Calculated properties

According to r2SCAN, C3 Mo2 Ta2 (space group R3̄m) has a density of 11.93 g/cm³, a cohesive energy of 7.59 eV/atom and a states at Fermi level of 0.33 per eV per atom.

According to r2SCAN+rVV10, B4 C2 O12 Sb2 (space group P2₁/c) has a density of 3.49 g/cm³, an energy above competing phases of 92 meV/atom and a cohesive energy of 5.91 eV/atom.

According to r2SCAN+rVV10, Mn3 Mo1 Nb1 P5 (space group Pnnm) has a density of 5.82 g/cm³, an energy above competing phases of 12 meV/atom, a cohesive energy of 4.80 eV/atom and a states at Fermi level of 0.38 per eV per atom.

At the r2SCAN+rVV10 level, Ga1 Sn1 Te1 (space group R3̄m) shows a density of 5.44 g/cm³, an energy above competing phases of 78 meV/atom, a cohesive energy of 3.20 eV/atom and a states at Fermi level of 0.05 per eV per atom.

According to r2SCAN+rVV10, C1 Hf1 O4 (space group P2₁/c) (spin polarisation off) has a density of 6.01 g/cm³ and a cohesive energy of 6.84 eV/atom.

At the PBEsol level, In3 Ni1 Rh4 (space group Im3̄m) shows a density of 11.13 g/cm³, an energy above competing phases of 55 meV/atom and a states at Fermi level of 0.87 per eV per atom.

According to r2SCAN+rVV10, Te4 V1 Zr1 (space group P1̄) has a density of 6.37 g/cm³, an energy above competing phases of 54 meV/atom, a cohesive energy of 4.24 eV/atom and a states at Fermi level of 0.33 per eV per atom.

According to r2SCAN+rVV10, Bi2 Sc5 Si2 (space group Cmce) has a density of 5.85 g/cm³, an energy above competing phases of -19 meV/atom, a cohesive energy of 4.85 eV/atom and a states at Fermi level of 0.59 per eV per atom.

At the r2SCAN level, Co1 Mn3 Sc2 (space group C2/m) shows a density of 5.61 g/cm³, an energy above competing phases of 26 meV/atom, a cohesive energy of 3.91 eV/atom and a states at Fermi level of 0.75 per eV per atom.

At the r2SCAN level, Cu1 La3 O5 (space group Pnma) shows a density of 5.91 g/cm³, an energy above competing phases of 30 meV/atom and a cohesive energy of 6.46 eV/atom.

According to r2SCAN, (NO2)2Zr4(NO3)(PO4)2(OH)F10 (space group P1) has a density of 2.44 g/cm³ and an energy above competing phases of 81 meV/atom.

At the r2SCAN+U level, Mg1 Nb2 O8 V2 (space group P2₁2₁2) shows a density of 5.07 g/cm³.

At the r2SCAN+rVV10 level, Pb1 Sn3 Te4 (space group Pm3̄m) shows a density of 6.88 g/cm³, an energy above competing phases of 5 meV/atom and a cohesive energy of 3.27 eV/atom.

At the r2SCAN level, Ni4Pd11ZnSe2 (space group P4/mmm) shows a density of 10.13 g/cm³, an energy above competing phases of 53 meV/atom and a cohesive energy of 4.04 eV/atom.

At the r2SCAN+rVV10 level, CdSn3As2 (space group P3m1) shows a density of 5.60 g/cm³, an energy above competing phases of 85 meV/atom, a cohesive energy of 3.01 eV/atom and a states at Fermi level of 0.18 per eV per atom.

According to r2SCAN, Al1 Fe4 Ge1 O8 (space group P2₁3) has a density of 5.29 g/cm³, an energy above competing phases of 55 meV/atom and a cohesive energy of 5.35 eV/atom.

According to r2SCAN+rVV10, As2 Ge1 Se5 (space group R3̄m) (spin polarisation off) has a density of 5.60 g/cm³, a cohesive energy of 3.08 eV/atom and a states at Fermi level of 0.218 per eV per atom.

According to r2SCAN+rVV10, Ge2 K2 Te3 (space group P2₁3) has a density of 4.18 g/cm³, an energy above competing phases of 98 meV/atom and a cohesive energy of 3.04 eV/atom.

According to r2SCAN, Co4 Ga1 Mn2 (space group Pmmn) has a density of 8.55 g/cm³, an energy above competing phases of 4 meV/atom, a cohesive energy of 4.22 eV/atom and a states at Fermi level of 0.48 per eV per atom.

According to r2SCAN+rVV10, Be7 C2 N2 (space group Fd3̄m) has a density of 2.60 g/cm³, an energy above competing phases of 82 meV/atom and a cohesive energy of 5.40 eV/atom.

According to r2SCAN+U, Ni2 O4 Sr1 (space group P2₁/m) has a density of 5.44 g/cm³ and an energy above competing phases of 33 meV/atom.

At the revTPSS level, Co1 Si2 Y1 (space group Cmcm) shows a density of 5.34 g/cm³ and a states at Fermi level of 0.48 per eV per atom.

According to r2SCAN+rVV10, Bi2 Sb2 Se5 Te1 (space group P2₁/m) has a density of 6.75 g/cm³, an energy above competing phases of 21 meV/atom and a cohesive energy of 2.99 eV/atom.

According to r2SCAN, La1 Sr1 (space group Pm3̄m) has a density of 4.15 g/cm³, a cohesive energy of 2.66 eV/atom and a states at Fermi level of 1.72 per eV per atom.